r²SCAN+rVV10 gives Hg substituting for In (site 1 of 4) in In4GaAl2N7 [Cm, #8] (substitution level 1/8) (remark: doubtful: it includes the strain energy of another functional's geometry) an energy of substitution of 3.63 eV. LDA+U gives Ba2Zn2O2SeTe [P3m1, #156] a me* of 0.21 m_0. HSE06 gives a neutral Pt-on-S antisite defect in La6PtSe3S2 [P-1, #2] (36-atom supercell, elemental reference states) (remark: doubtful: it includes the strain energy of another functional's geometry) a formation enthalpy of 2.51 eV. r2SCAN predicts that a neutral Te interstitial in Hf2SnS5Te [P3m1, #156] (36-atom simulation cell) (remark: doubtful) has a mean density of states in a window of roughly ±0.4 eV centred on EF of 0.094 states/eV per atom.